Q: What does ωB97M-V//r²SCAN+rVV10 give for the etch step (*O)SiF3 + HF(g) + NH3(g) → *OH + NH3(g) + SiF4(g) (HF breaking the last Si-O back bond, with NH3 as the proton's relay; once the site has reacted with 1 HF) on amorphous SiO$_2$ surface with an OH density of 4.1 nm⁻² (Si site with initial d(Si–F) = 1.56, 1.57, 1.57 Å and d(Si–O) = 1.59 Å, 1.45 nm² supercell) (remark: r2SCAN+rVV10 missed its lab check on barriers; a barrierless path may exist; a better way to the gas may need less; a higher saddle may lie on the way; one patch of a glass that a learned potential made; one site of one small amorphous model; the saddle covers only a later part of the step; the surface is metastable, as it has a lower form)?
A: The highest overall barrier between any state and a later state, with the desorption step counted is 1.56 eV.